clean silicon (001) 2×1 surface with SB steps of the rebonded type, reaction AsH2C(CH3)3(g) → AsHC(CH3)3* + H* (dissociative adsorption) at the two atoms of the upper terrace's last dimer (bare Si and bare Si), 4.73 nm² cell by RPBE//r2SCAN+rVV10 (remark: not checked against measurements; a bare dimer is flat rather than buckled in some state; other bonds change too; the steps were kept buckled, though a level form with spins is lower in some methods) -> pre-reaction adsorption energy, negative when bound -0.72 eV
non-crystalline SiO₂ with free OH at an areal density of 1.4 nm⁻², etch step (*O)3Si(OH) + HCl(g) → (*O)3SiCl + H2O(g) (HCl replacing OH), at the Si that starts bonded to O at 1.62, O at 1.64, O at 1.64 and O at 1.66 Å, whose 1.62 Å bond breaks, 1.45 nm² cell by HSE06-D3(BJ)//r2SCAN+rVV10 (remark: not checked against measurements; one patch of a glass that a learned potential made; one site of one small amorphous model; the surface is metastable, as it has a lower form) -> initial-state adsorption energy Ead (negative for binding) -0.39 eV
2×1-reconstructed Si(001), otherwise Cl-terminated, reaction C2H4(g) → C2H4* (addition to dangling bonds; one C atom bonds to each site) at the two atoms of one dimer (bare Ge and bare Ge), 2.36 nm² cell by rev-vdW-DF2//r2SCAN+rVV10 (remark: not checked against measurements) -> pre-reaction adsorption energy, negative when bound -0.89 eV, energy of the product relative to the separated reactants -1.43 eV